Simulation summary

Compound	Symmetry	Theory	Formation enthalpy [eV atom⁻¹]
Hf3Ga3C5	No. 194	r2SCAN	-0.38
HfCuGe	No. 139	r2SCAN	-0.56
Cu3AsSe2S2	No. 5	r2SCAN	-0.24
LaIr2Ge2	No. 129	r2SCAN+rVV10	-0.87
Ca16CeZr15O48	No. 2	r2SCAN0	-3.63
Ag2AuBr6	P-1	r2SCAN	-0.29
AgIr7N16	No. 1	r2SCAN	0.44
double perovskite Ca2FeMoO6	-	r2SCAN+U	-2.55
Co3Ir	No. 187	r2SCAN	0.06
Sc2ZnGa5	No. 123	r2SCAN	-0.51
BaCaBi3	No. 52	r2SCAN+rVV10	-0.85
ZrTa2N	No. 129	r2SCAN	-0.94